Crystal, System, Theory, Remark, Proportion of sites with a stable charge of +2 [%], Proportion of sites with a stable charge of 0 [%]
oxygen vacancy (V_O) in amorphous indium tungsten oxide with In:W = 14:1, "12 potential electron traps sampled, Fermi level at the conduction band bottom", HSE06 (relaxed in HSE06), "a learned potential made the glass; not checked against measurements; single trapped electrons weren't searched, and may be lower in hybrids", 92, 8
an O vacancy in amorphous In-Ga-Zn oxide (In:Ga:Zn = 5:1:3), "21 sampled sites that can trap electrons, Fermi level at the conduction band minimum", HSE06, a learned potential made the glass; not checked against measurements, 95, 5